Calculated properties

The band of the O-C stretch of CH3 bonded to O (mixed with the antisymmetric Si-O stretch of O bonded to two Si; the lower in wavenumber of 2 such; one mode per cell) at the reacting site after the step O-H* + SiPh(OMe)3 → O-SiPh(OMe)2* + MeOH on amorphous SiO2 slab bearing 4.1 OH per square nanometer of surface (cell area 1.5 nm²) was studied in GGA-PBEsol (remark: not checked against measurements; one small patch, and a learned potential made the glass; the product may have lower forms), where its IR intensity per cell with the field normal to the surface equals 0.0 km/mol.
Within HSE06 on r²SCAN+rVV10 geometries, polar orthorhombic (Pca21) ZrO2 ((001) film at -2% biaxial strain, uniform polarization reversal with the polar and spacer layers swapping roles) (remark: not checked against measurements) is found to have a ferroelectric switching barrier of 42.7 meV per formula unit.
the gas-phase reaction SiH3(NH2) → SiH2(NH2) + H was studied in CCSD(T)//PBE0-D3(BJ), where its bond dissociation enthalpy at 298 K equals 380.0 kJ/mol.
Within HSE06 on r²SCAN geometries, an In atom (bonded to 5 O; 3.62 Å from the defect) at interstitial H (charge -1; as H on metal; nearest metals In at 1.8 Å, In at 2.5 Å, In at 2.9 Å, In at 3.2 Å and Zn at 3.3 Å) in a-InGaZnO (In:Ga:Zn = 2:1:3) (remark: such values missed their lab check, which had only other elements; a learned potential made the glass; usually not the lowest form at this charge) is found to have a ¹¹⁵In NMR quadrupolar coupling parameter C_Q of -240 MHz.
Within ωB97M-V/SMD//B3LYP-D4, the hydrolytic cleavage by H3O⁺(aq) of the Si–O bond in Si(CH3)3-OSi(CH3)3 (direct reaction in 1 M etchant without forming an adduct, 3 extra explicit solvent waters) (remark: this method missed its lab check; probably too high, as the hydronium must stay beside the bond) is found to have an electronic energy change on forming the reactant complex from the isolated reactants of -38.9 kJ/mol and an electronic energy of the post-reaction complex with respect to the separated reactants of -21.4 kJ/mol.
Migration of the hydrogen interstitial in Ti (P6_3/mmc, hexagonal) (highest saddle point along the three-dimensional migration path, H with 3 Ti in its first coordination shell) was studied in r²SCAN, where its Bader charge on H equals -0.87 e and its Bader atomic volume of hydrogen equals 6.3 Å3.
Within r²SCAN+rVV10//rev-vdW-DF2, the reaction (CH3)3CNH* → (CH3)3CN* + H* on Si-terminated TaSi2(10-12) (remark: the same calculation in rev-vdW-DF2 missed its lab check) is found to have an activation energy from the adsorbed reactant of 1.32 eV.
Within RPBE//r²SCAN+rVV10, the removal of one surface atom as InBr3(g) on initially bare bixbyite-type In2O3(111) after O → 2 Br exchange at 6.8 O sites per nm² (1.78 nm² surface cell) (remark: not checked against measurements; a rebuilt layer, which a real surface needn't reach; an upper bound) is found to have an energy cost of removal at the easiest site found, with any ligands abstracted from the surface of -0.17 eV.
Cl bound to the Al vacancy in OsAl (Pm-3m, cubic) (Cl coordination: 4 Al + 3 Os, one Os atom shifted from Os site to Al site) was studied in r²SCAN, where its lowest of the three local vibrational mode energies of Cl (host atoms fixed) equals 19 meV, its Cl vibrational energy ħω (middle of three modes, frozen host lattice) equals 19 meV and its ħω_max of the three Cl modes (fixed host) equals 33 meV.
an isolated pair of neutral H and Sr atoms (lowest electronic state found, relative to the separate atoms) was studied in scalar-relativistic CCSD(T) (remark: not checked against measurements), where its interaction energy ΔE_int at 0.6 Å equals 65.91 eV, its interaction energy ΔE_int at 0.7 Å equals 41.28 eV, its interaction energy ΔE_int at 0.9 Å equals 18.05 eV, its interaction energy ΔE_int at 1 Å equals 12.17 eV, its interaction energy ΔE_int at 1.1 Å equals 8.183 eV and its interaction energy ΔE_int at 1.2 Å equals 5.352 eV.
The reaction [C4H7O]* + MoF6 → F* + [C4H7O]MoF5* at a full inhibitor layer of butanal (bound by butanal → C4H7O* + ½ H2; 5.6 per nm²), less one molecule per cell, on TiN(100) (clean surface) (1.78 nm² supercell, gas pressure 10 Pa) was studied in transition-state theory on r²SCAN+rVV10 (remark: not checked against measurements; a lower path may exist; from a constrained structure, not a true saddle; the top may be a constrained point on the way into the layer; with estimated vibrations), where its base-10 logarithm of the Arrhenius A factor for reaction from the adsorbed precursor state in s⁻¹ at 400 °C equals 14.6 and its log10 k_fwd (k_fwd in s⁻¹, adsorbed reactant) at 400 °C equals -7.0.
Within GGA-PBEsol, the band of the O-H stretch of OH bonded to two Hf (one mode per cell) at the reacting site before the step O-HfCl3* + H2O → O-HfCl2(OH)* + HCl (earlier: HfCl4 binds at O-H and loses Cl as HCl) on hydroxylated m-HfO2(-111) (2.3 terminal OH and 2.3 μ-OH per nm²) (cell area 1.3 nm²) (remark: not checked against measurements) is found to have an IR intensity per cell with the field normal to the surface of 0.3 km/mol.
a 3-atom Ni cluster on the bare MgO(100) surface (most favorable lying-down configuration) was studied in r²SCAN+rVV10, where its minimum Ni–Ni distance within the cluster equals 2.30 Å, its nearest-neighbour distance to surface O equals 1.98 Å, its total Bader charge of the cluster equals -0.33 e, its net Hirshfeld spin moment of the cluster equals 4.0 μB and its adhesion energy from a single-point free-cluster reference at the supported geometry (positive if bound) equals 3.47 eV.
Within r²SCAN, an O atom (bonded to 3 Ga; to 2 Ga and 1 Zn without the defect; 3.12 Å from the defect) at an O vacancy (charge 0; the missing O was bonded to 3 Ga; nearest metals Ga at 1.6 Å, Ga at 1.6 Å, Ga at 2.3 Å, Ga at 3.3 Å and Ga at 3.7 Å) in amorphous Ga-Zn-O with Ga:Zn = 5:1 (remark: such values missed their lab check; a learned potential made the glass; the sign means little, as η is near 1) is found to have a ¹⁷O QCC (C_Q) of 4.35 MHz and an electric field gradient asymmetry parameter of 0.97.
Cleavage along a (100) plane decorated with H interstitials in Mo (Im-3m, cubic) (1 H per primitive in-plane unit cell (planar density 10.07 × 10¹⁴ cm⁻²), electrically neutral cell, fracture plane between layers originally 1.58 Å apart) was studied in r²SCAN+rVV10 on r²SCAN geometries (remark: may depend on the slab's thickness; r2SCAN probably overstates the clean faces' magnetism), where its change in relaxed cleavage energy per hydrogen atom (energy of segregation from the crystal to the cleaved surface, negative means embrittlement) equals -1.25 eV and its relative change in relaxed cleavage energy compared with the pristine crystal equals -26.3 %.
the aqueous cleavage of the Hf-N bond of Hf(OH)3-NHHf(OH)3 (a cluster model of the oxidised surface of a nitride of Hf) by H2O2 (keeping its O-O bond) (3 further explicit waters, etchant at 1 mol/L, a path on which the metal first binds the new group) was studied in ωB97M-V/SMD//B3LYP-D4 (remark: this method missed its lab check; no saddle was found, so a constrained structure stands in for it; includes the metal's uptake of water; the metal may hold too few waters; forms with a further bridge, which can be much lower, were left out), where its ΔG‡ for Hf-N bond cleavage via TS3 measured from the separated reactants at 25 °C equals -106.9 kJ/mol.
Within HSE06 on r²SCAN geometries, a Ga atom (neighbours O at 1.86, 1.87, 1.91 and 1.92 Å; nearest metal Ga at 2.78 Å; 1.9 Å from the defect) at an O vacancy (charge +1; the missing O was bonded to 3 Ga; nearest metals Ga at 1.7 Å, Ga at 1.9 Å, Ga at 2.1 Å, Ga at 3.0 Å and Ga at 3.5 Å) in amorphous-phase Ga2O3 (remark: not checked against measurements; a learned potential made the glass; this method's Ga and In couplings were 30 to 70% too small in two measured radicals; the isotropic part lacks core polarization; this form is never the stable one in HSE06) is found to have a Fermi contact term of the ⁶⁹Ga nucleus of 305 MHz, a smallest-magnitude principal component of the ⁶⁹Ga HFC tensor of 285 MHz, an intermediate-magnitude principal component of the gallium-69 hyperfine interaction of 288 MHz and a largest-magnitude principal component of the gallium-69 hyperfine interaction of 341 MHz.
Within ωB97M-V with measured sublimation enthalpies and rev-vdW-DF2's formation energy of the solid, the reaction 2 TaBr5(g) + 13/2 [AlH(CH3)2]2(g) → Ta2Al(s) + 5 Al(CH3)3(g) + 4 Al(CH3)2Br(g) + 3 Al(CH3)Br2(g) + 13/2 H2(g) (remark: this method missed its lab check) is found to have a ΔH_298K for the reaction of -2.24 eV.
Sm in place of Hf at the 180° domain wall on (010) in polar orthorhombic (Pca21) Hf0.5Zr0.5O2 (with the tetragonal pattern reversed and the polar layers in register, which is locally Pbca, cations ordered in planes that alternate along c, charge -1, defect at (0, 0, 0) of the non-polar parent's cell, one defect per 53 Å² of wall) was studied in r²SCAN on r²SCAN+rVV10 geometries (remark: not checked against measurements; uncorrected for its images' field, which can attract the wall), where its defect–domain-wall binding energy (positive = attractive) equals 0.059 eV and its magnitude of the energy change of the defect from one domain to the other equals 0.000 eV.
Within r²SCAN, o-Hf0.5Zr0.5O2 (Pca2₁, polar) with 3.12% of O sites vacant and uncompensated (one Hf16Zr16O62 quasi-random supercell as a single-domain (001) film, equibiaxial strain of +2%, Voigt axes set with 1 on the long axis and 3 on the polarization vector counted from the fluorite structure) (remark: not checked against measurements) is found to have an e33 of -2.35 C/m², an e31 of -2.98 C/m², an e32 of -1.98 C/m², an e15 of -0.57 C/m² and an e24 of 0.48 C/m².
polar o-Hf0.5Zr0.5O2 (Pca2_1) with a cation sublattice that is 12.5% W and 6.25% vacant, the vacancies compensating the W (stress-free, one SQS (Zr14Hf12W4O64), homogeneous switching, polar layers become spacers and spacers become polar) was studied in DFT-LDA (remark: not checked against measurements; the polar phase is strongly distorted), where its ferroelectric switching barrier equals 36.1 meV per formula unit, its energy of the polarization-reversed state with respect to the starting state, for a fixed dopant arrangement equals 15.8 meV per formula unit and its spontaneous polarization P_s (half the switched charge along c) equals 47.6 μC cm⁻².
Within transition-state theory on ωB97M-V//r²SCAN+rVV10, the reaction N-H* + SiMe3Cl → N-SiMe3* + HCl (SiMe3Cl = chlorotrimethylsilane) on amorphous Si3N4, surface groups: 4.3 NH2/nm² + 4.3 NH/nm² (1.16 nm² supercell, gas pressure 10 Pa) (remark: r2SCAN+rVV10 missed its lab check on sticking probabilities; its edge-sharing tetrahedra may be unusually reactive; one patch of a glass that a learned potential made; the slab has a lower form) is found to have an E_a(from adsorbed state, 250 °C) in the Arrhenius rate law of 1.07 eV, a log10 k_fwd (k_fwd in s⁻¹, adsorbed reactant) at 250 °C of 0.1 and a log10 γ (γ = reaction probability per collision) at 250 °C of -11.2.
wurtzite GaN with Be on 8.33% of the cation sites and O on 8.33% of the anion sites (stress-free, one quasi-random Ga44Be4N44O4 cell, single domain) was studied in GGA-PBEsol (remark: not checked against measurements), where its C11 equals 319 GPa, its C12 equals 116 GPa, its C13 equals 89 GPa, its C33 equals 372 GPa and its C44 equals 87 GPa.
An O atom (bonded to 3 In and 1 Ga at 1.88 to 2.31 Å) in amorphous In-Ga-O with In:Ga = 3:1 (sample 4, generated by quenching, no defect introduced) was studied in r²SCAN with semicore states (remark: such values missed their lab check; a learned potential made the glass), where its ¹⁷O QCC (C_Q) equals 2.60 MHz.